Computed values

crystal & space group & case & functional & remark & result \\
\hline
amorphous phase of Si4O5N2 & - & one Ne atom & r2SCAN on r2SCAN+rVV10 geometries & not checked against measurements; a learned potential made the glass; in some cells the top is approximate, as no saddle converged, or the barrier is only a lower bound for its path & energy barrier for permeation from the gas phase to the highest saddle point on the most favourable path through the glass, median across 5 simulation cells 0.78 eV; median migration energy Em of 5 model cells (deepest site to the peak of the lowest-barrier path across the glass) 0.84 eV \\
HfO2/SiO2 on strained Si0.75Ge0.25(001) lattice-matched in plane to Si & - & Si atom (bonded to 4 O at 1.60 to 1.64 Å; 3.0 Å into the amorphous SiO2 from the Si0.75Ge0.25/SiO2 interface at the channel's upper face) in a stack & HSE06 & one small model of the interface; the alloy is an ordered stand-in & ground-state Si partial charge from intrinsic atomic orbitals 1.82 e \\
Si(OH)3-NHCH3 in an aqueous medium & - & dash indicates the target bond, before onset of attack & B3LYP-D4/C-PCM & - & length of the Si–N bond to the leaving group 1.690 Å \\
reactant complex of the gas-phase oxidative addition Rh(acac)(CO) + HCl → RhH(acac)Cl(CO) & - & singlet; acac: acetylacetonate & PBE0-D3(BJ)//ωB97X-D3(BJ) & not checked against measurements & H − H(separated reactants) at 298 K -79.0 kJ mol⁻¹ \\
InGaZnO4 (amorphous, low density, 5.53 g/cm³) & - & Ga atom (bonded to 5 O at 1.89 to 2.14 Å), pristine, quenched model 3 & r2SCAN & such values missed their lab check; a learned potential made the glass & C_Q(⁷¹Ga) 11.8 MHz; electric field gradient asymmetry parameter 0.62 \\
V_O + S near the interface of a-HfO2 on a-InGa3Zn2O8 & - & 0.2 Å from interface 1 on the amorphous HfO2 side & TASK & one site in one model; a metastable level in HSE06; includes a wider rearrangement of the stack; its depth differs with its charge; the same calculation in HSE06 missed its lab check & defect level (+3/+2) above EV of a-InGa3Zn2O8 1.01 eV \\
acetone adsorbed on bare TiN(100) & - & coverage 0.86 per nm², intact & vdW-DF2 & the same calculation in r2SCAN+rVV10 missed its lab check & energy of adsorption, negative when adsorption is favorable -0.95 eV \\
breakup of the free negative ion ReO2Cl3⁻ into ReO2Cl2⁻ and Cl fragments & - & - & ωB97M-V//ωB97X-D3(BJ) & not checked against measurements; far from the other functionals & 0 K dissociation energy 2.79 eV \\
α-Al2O3 & R-3c & interstitial Ti atom & r2SCAN & this charge state isn't settled & nearest-neighbour Ti–O distance, charge state +2 2.02 Å; nearest-neighbour Ti–O distance, charge state +1 2.08 Å \\
SiMe3(NEt2) adsorbed on α-cristobalite SiO2(101) with 4.9 single silanols per nm² & - & coverage 0.61 per nm², intact & r2SCAN+rVV10 & - & Q_Bader(adsorbate), net 0.11 e; adsorption-induced vacuum level shift -0.47 eV \\
PtO2* on Pt(111) & - & - & optB88-vdW//rev-vdW-DF2 & the same calculation in rev-vdW-DF2 missed its lab check on binding energies & free energy of adsorption with harmonic vibrational contributions at 200 °C and 10 Pa -1.64 eV; free energy of adsorption with harmonic vibrational contributions at 300 °C and 10 Pa -1.37 eV; free energy of adsorption with harmonic vibrational contributions at 400 °C and 10 Pa -1.11 eV \\
gas-phase dissociative electron attachment e⁻ + GeCl2(NHMe2) → GeCl(NHMe2)⁻ (as loosely held pieces) + Cl & - & - & r2SCAN-D4//ωB97X-D3(BJ) & not checked against measurements & thermochemical reaction threshold ΔE(0 K) 3.57 eV \\
gaseous ZnMe(SiH3) & - & name: methyl(silyl)zinc & binary-encounter-Bethe (BEB) theory on Hartree-Fock orbitals with an ωB97M-V threshold & not checked against measurements & peak total electron-impact ionisation cross-section 10.5 Å²; electron impact energy at maximum σ_ion 67 eV \\
B3 AlSb & - & interstitial H atom & r2SCAN+rVV10 with HSE06 band edges & spin-orbit coupling matters here, and is left out & (-/+) CTL above the VBM 0.66 eV; (-/+) CTL below the CBM 1.10 eV \\
gaseous OsMe4 & - & name: tetramethylosmium & ωB97M-V//ωB97X-D3(BJ) & - & Os 5d character of the vertically ionized orbital 87 %; H 1s character of the vertically ionized orbital 11 %; hole-orbital RMS radius (vertical ionisation) 1.4 Å \\
Si2W & I4/mmm & off-center O on Si's site & r2SCAN & - & point-defect relaxation volume from a 225-site supercell calculation 0.1 Å3; nearest defect atom–Si distance 1.73 Å; Δr(O), displacement of the defect atom from the site centre 0.89 Å; Bader charge of the O defect atom -1.43 e \\
zinc-blende GeSi & - & interstitial H atom, an ordered alloy, charge 0, spin 1/2, about C3v symmetry, nucleus: Ge with 4 Si at 2.40 to 2.42 Å, 4.0 Å from the atom with the most spin, mean of 3 alike & DD-PBE0 on HSE06 geometries & this charge is never the stable one; probably depends on the cell's size; sensitive to the k-mesh & spin-up minus spin-down electron count in the atom's Voronoi cell 0.020 electrons \\
gas-phase reaction SeCl(NEt2) → SeCl + NEt2 & - & - & a collision-limit estimate on ωB97M(2)//PBE0-D3(BJ) & not checked against measurements & upper-limit estimate of log10(k∞ / s⁻¹) at T = 200 °C -7.4; upper-limit estimate of log10(k∞ / s⁻¹) at T = 300 °C -2.8; upper-limit estimate of log10(k∞ / s⁻¹) at T = 400 °C 0.4 \\
polar Pca2₁ ZrO2 with cation-site fractions of 3.12% Ca and 3.12% Mo & - & zero pressure, one Zr30CaMoO64 SQS & HSE06 & not checked against measurements & mean optical dielectric constant 4.68 \\
H-Si(100) surface (2×1, 1 H on each dimer atom) & - & etch step (*Si)2(*SiH)SiBr + HF(g) → (*Si)2SiBrF + *SiH2 (HF breaking the Si-Si dimer bond), in-plane cell area of 1.18 nm² & r2SCAN+rVV10 & its k-points omit Γ, so the gap may be too wide & highest occupied orbital energy of the initial slab on the absolute vacuum scale -5.45 eV; slab conduction band minimum (CBM) including surface states, relative to vacuum, before reaction -3.78 eV \\
β-N4Si3 & P63/m & interstitial Fe atom, charge 0, spin 1, about S6 symmetry, nucleus: Si with 4 N at 1.73 to 1.75 Å, 2.77 Å from the atom with the most spin, mean of 6 alike & DD-PBE0 on HSE06 geometries & the isotropic part lacks core polarization & ²⁹Si isotropic hyperfine coupling constant 1.51 MHz; ²⁹Si dipolar hyperfine coupling T (A∥ = a_iso + 2T) -0.47 MHz \\
gas-phase reaction PtBr3 → PtBr2 + Br & - & - & a collision-limit estimate on ωB97M-V//PBE0-D3(BJ) & not checked against measurements; spin-orbit coupling is treated only roughly & upper-limit estimate of log10(k∞ / s⁻¹) at T = 200 °C 0.0; upper-limit estimate of log10(k∞ / s⁻¹) at T = 300 °C 2.6; upper-limit estimate of log10(k∞ / s⁻¹) at T = 400 °C 4.4 \\
Pd3S4Y & Pm-3n & at the r2SCAN equilibrium geometry & r2SCAN + Boltzmann transport with a constant mean free path & not checked against measurements & transverse Lorentz-force magnetoresistance Δρ/ρ (mean over three axes, B × MFP = 100 T nm) 3.0 %; transverse Lorentz-force magnetoresistance Δρ/ρ (mean over three axes, B × MFP = 1000 T nm) 70 %; orbital Δρ/ρ (B ∥ I, three-axis average, Bℓ = 100 T nm) 1.6 %; orbital Δρ/ρ (B ∥ I, three-axis average, Bℓ = 1000 T nm) 18 % \\
amorphous AlN with one added Ga atom & - & in the 0 charge state, mean over the most stable site of each cell & r2SCAN & this method missed its lab check; a learned potential made the glass; charge or spin leaves the guest in some cells & nearest-neighbor distance of Ga 1.95 Å \\